Simulation summary

- sapphire (alumina), N on the O site paired with C on the O site, charge +2, spin 1/2, about C1 symmetry, nucleus: Al with 4 O at 1.78 to 2.06 Å, 1 N at 1.97 Å and 1 C at 2.14 Å, 2.14 Å from the atom with the most spin: DFT-HSE06 (remark: the isotropic part lacks core polarization) isotropic ²⁷Al hyperfine coupling a -5.52 MHz, axial ²⁷Al hyperfine coupling b (A∥ = a + 2b) 4.39 MHz
- wurtzite aluminum nitride, N interstitial paired with interstitial H, charge +1, spin 1/2, about C1 symmetry, nucleus: Al with 4 N at 1.84 to 1.93 Å, 2.73 Å from the atom with the most spin: PBEsol on HSE06 geometries (remark: the isotropic part lacks core polarization) isotropic ²⁷Al hyperfine coupling a 34.6 MHz, axial ²⁷Al hyperfine coupling b (A∥ = a + 2b) 5.95 MHz